DFT results

α-Si3N4 (space group P31c), neutral N interstitial, 28-atom cell, N-rich; PBEsol; defect formation energy 4.83 eV
Bi5SbTe9 (space group Cm), neutral Te vacancy (site 2 of 6), 30-atom cell, from the pure elements; PBE+D3(BJ); defect formation energy 1.96 eV
Ga₃AlAs₄ (space group I222, no. 23), neutral aluminum vacancy (V(Al)), referenced to the elemental phases, 32 atoms per supercell, biaxial ε_∥ = +0.5% in (100); r²SCAN (remark: doubtful: it includes the strain energy of another functional's geometry); defect formation energy 4.20 eV
CdZnSiO4 (space group I212121), neutral Cd vacancy, 28-atom cell, from the pure elements; PBE (remark: doubtful: it includes the strain energy of another functional's geometry); defect formation energy 5.45 eV
WMoSe₄ (space group P3̄m1, no. 164), neutral selenium-on-tungsten antisite defect (Se(W)), relative to the pure elements, supercell of 36 atoms; optB88-vdW (remark: doubtful: it includes the strain energy of another functional's geometry); defect formation energy 5.04 eV
Al₃P₂As (space group C222, no. 21), neutral arsenic-on-aluminum antisite defect (As(Al)) (next to 2 As and 2 P), relative to the pure elements, supercell of 24 atoms; SevenNet-0 (machine-learned potential); defect formation energy 1.56 eV
LaY₃N₄ (space group Cmmm, no. 65), neutral lanthanum vacancy (V(La)), relative to the pure elements, supercell of 32 atoms; PBEsol; defect formation energy 7.47 eV
ZrNbCN (space group P4/mmm, no. 123), neutral carbon vacancy (V(C)), +3.6% biaxial epitaxial strain on (001) (ordered-phase indexing), 32-atom simulation cell, elemental phases as reference; PET-OMAD-S (machine-learned potential); defect formation energy 0.19 eV